Simulation summary

formula & symmetry & functional & minimum optical phonon frequency ω_min at the Γ point (imaginary modes negative) [cm⁻¹] \\
\hline
NiCu2Sn4 & R-3m & PET-OMat-S (machine-learned potential) & 58.03 \\